First-principles data

| crystal | space group | case | theory | distance from the Er atom to its nearest neighbour, O (charge +1) [Å] | displacement of the Er atom from the lattice site (charge +1) [Å] | distance from the Er atom to its nearest neighbour, O (charge 0) [Å] | displacement of the Er atom from the lattice site (charge 0) [Å] |
|---|---|---|---|---|---|---|---|
| tetragonal lead titanium oxide | P4mm | Er dopant on a Pb site | HSE | 2.32 | 0.15 | 2.31 | 0.18 |